{"formula": "Cu1 Ga2 In3 Rh6", "sg": "Cmmm", "xc": "DFT-r2SCAN", "formation energy [eV atom⁻¹]": -0.5}
{"formula": "Cs3 I7 Tl2", "sg": "I4/mmm", "xc": "DFT-r2SCAN", "density [g/cm3]": 4.66, "formation energy with respect to competing phases [meV/atom]": 31, "atomization energy per atom [eV atom⁻¹]": 2.38, "DOS at the Fermi level [per eV per atom]": 0.21}
{"formula": "Mn1 Na2 O3", "sg": "C2/m", "xc": "r²SCAN+U", "volume per atom [Å3/atom]": 10}
{"formula": "ZnSnBi2", "sg": "I-42d", "xc": "r²SCAN+rVV10", "remark": "with most of the surface rearranged", "area fraction of {001} facets in the Wulff shape [%]": 0.0}
{"formula": "ordered MgSe0.5S0.5", "sg": "I-42d", "xc": "DFT-r2SCAN", "magnetization M [μ_B/atom]": 0.0}
{"formula": "Al1 C2 Hf1 Ta2", "sg": "P6_3/mmc", "case": "face: (0 0 1)", "xc": "DFT-r2SCAN", "(001) surface energy (lowest-energy termination) [J/m2]": 1.99, "Φ_(001) (most stable termination) [eV]": 4.14}
{"formula": "dolomite CaMg(CO3)2", "sg": "R-3", "case": "ion: Mn2+, site: Ca", "xc": "r²SCAN+U, scaled to measurement", "Mn²⁺ emission energy (r2SCAN+U) [eV]": 2.101}
{"formula": "Li1 Pt7 (110) surface", "sg": "Fm-3m", "xc": "DFT-r2SCAN", "work function Φ [eV]": 5.0}
{"formula": "Ca1 Eu1 N2", "sg": "C2/m", "xc": "r²SCAN+rVV10", "magnetization M [μ_B/atom]": 0.0}
{"formula": "La5RhGa2", "sg": "Pbam", "xc": "DFT-r2SCAN", "magnetization M [μ_B/atom]": 0.0}
{"formula": "Cu2 S2 Si1 Te2 Zn1", "sg": "P1", "xc": "HSE06+D3", "volume per atom [Å3/atom]": 21}
{"formula": "Mg3 S2 Se1", "sg": "P-3m1", "xc": "DFT-HSE06", "calculated lowest direct bandgap [eV]": 3.93, "calculated Eg (with SOC) [eV]": 2.82}